DFT results

PBE+D3(BJ) gives a sheet of VSn2S6 [C2/m] (2 layers) an average distance from each atom to its closest neighbor of 2.452 angstrom, a height difference Δz between the highest and lowest atoms of 8.891 angstrom and a mean interlayer spacing ⟨d⟩ of 5.627 angstrom.

DFT (LDA) gives MgPbO2 [P4mm] (remark: doubtful: the cell and its end members may not have kept one structure) an E_mix (ref. PbO and MgO, both P4/nmm) of 60.59 meV per atom.

DFT-PBE predicts that cadmium gallium oxide spinel has a formation energy from the elements of -1.62 eV per atom. As measured, CdGa2O4 (Fd-3m) has a formation enthalpy of -324.1 kcal/mol (298 K).

DFT-PBE predicts that ordered GaP0.5Sb0.5 [R3m] has a formation energy from the elements of -0.21 eV per atom.

PBE+rVV10L gives the (010) surface plane of TiW [Cmmm] (6.8 Å film) (remark: doubtful: it includes the strain energy of another functional's geometry) a surface energy σ of 2.77 J/m2.

DFT-r2SCAN predicts that the (11-20) surface of FeCoSi4 [R-3m] (3.8 Å film) (remark: doubtful) has a DOS within ~0.2 eV of EF of 0.753 states/eV per atom.

DFT-PBEsol gives an As_Si center in ordered Sn0.5Ge0.25Si0.25 [P-4m2] (1 in 8) a calculated energy of the lowest unoccupied state relative to the highest occupied state of 0.000 eV.

DFT-r2SCAN gives the (001) surface of Pt2Mo-type VNi2 [Immm] (15.0 Å film) (remark: doubtful: it includes the strain energy of another functional's geometry) a surface energy σ of 2.98 J/m2.